DFT results

Task: estimate the PBEsol result for a neutral missing aluminum atom (next to 5 Al, 5 Co and 4 Ru) in tetragonal RuCo3CuAl3 [P4mm] (relative to the pure elements, supercell of 32 atoms) (remark: doubtful).
Answer: formation enthalpy 3.72 eV

Q: What does MS0 give for a neutral Ca vacancy in CaTl2O4 [Cmcm] (42-atom cell, from the pure elements) (remark: doubtful: it includes the strain energy of another functional's geometry)?
A: The formation enthalpy is 8.89 eV.

Q: What does PET-OMAD-S (machine-learned potential) give for neutral antisite copper on the gallium sublattice (next to 6 Cu) in trigonal Hf2NiCu3Ga2 [P3m1] (relative to the pure elements, supercell of 32 atoms)?
A: The formation enthalpy is 0.96 eV.

Task: estimate the r2SCAN result for a neutral missing cadmium atom (site 1 of 4) in rhombohedral Cd4Zn3S4Se3 [R3m] (relative to the pure elements, supercell of 42 atoms).
Answer: formation enthalpy 4.14 eV

Q: What does MS-PBEl give for the neutral nickel self-interstitial in tetragonal Y4Ni3Bi8 [P-4m2] (relative to the pure elements, supercell of 30 atoms) (remark: doubtful: it includes the strain energy of another functional's geometry)?
A: The formation enthalpy is -0.15 eV.

Task: estimate the r²SCAN+D3(BJ) result for neutral antisite tin on the zirconium sublattice in triclinic Hf2Zr2SnS10 [P-1] (relative to the pure elements, supercell of 30 atoms).
Answer: formation enthalpy 4.07 eV

Q: What does r2SCAN give for neutral interstitial sulfur in hexagonal BaSi2 (barium disilicide) [P6/mmm] (Ba-rich limit, 36-atom supercell)?
A: The formation enthalpy is 0.59 eV.

Q: What does r²SCAN+rVV10 give for neutral antisite manganese on the rhodium sublattice (8-fold site) in tetragonal Ti2MnRh2CuGa2 [P-4m2] (relative to the pure elements, supercell of 32 atoms)?
A: The formation enthalpy is 1.56 eV.

Task: estimate the HSE06 result for a neutral missing calcium atom in cubic Ba3CaAu [Pm-3m] (relative to the pure elements, supercell of 35 atoms) (remark: doubtful: it includes the strain energy of another functional's geometry).
Answer: formation enthalpy 0.43 eV

Task: estimate the MACE-MPA-0 (machine-learned potential) result for a neutral Se interstitial in Y4TeSe2 [R-3m] (28-atom cell, from the pure elements).
Answer: formation enthalpy -3.01 eV

Q: What does PBEsol give for a neutral missing barium atom (site 2 of 2) in trigonal Ba3PbSn2O9 [P-3m1] (relative to the pure elements, supercell of 30 atoms)?
A: The formation enthalpy is 9.35 eV.

Task: estimate the SevenNet-0 (machine-learned potential) result for a neutral missing sulfur atom (site 2 of 7) in monoclinic TaW3S7Se [Cm] (relative to the pure elements, supercell of 24 atoms) (remark: doubtful: it includes the strain energy of another functional's geometry).
Answer: formation enthalpy 3.02 eV

Task: estimate the r2SCAN result for the neutral indium self-interstitial in rhombohedral CsYIn2Br6 [R3] (relative to the pure elements, supercell of 30 atoms).
Answer: formation enthalpy 1.84 eV

Task: estimate the HSE06 result for a neutral P vacancy (site 1 of 2) in Al4NP2As [Pmm2] (32-atom cell, from the pure elements) (remark: doubtful: it includes the strain energy of another functional's geometry).
Answer: formation enthalpy 4.01 eV

Task: estimate the SCAN+rVV10 result for the neutral nitrogen self-interstitial in trigonal Ti3TaAl2N2 [P3m1] (relative to the pure elements, supercell of 32 atoms) (remark: doubtful: it includes the strain energy of another functional's geometry).
Answer: formation enthalpy -1.33 eV

Task: estimate the LDA result for neutral antisite antimony on the gallium sublattice (site 3 of 5) in monoclinic Ga5Al3Sb8 [Cm] (relative to the pure elements, supercell of 48 atoms) (remark: doubtful: it includes the strain energy of another functional's geometry).
Answer: formation enthalpy 1.56 eV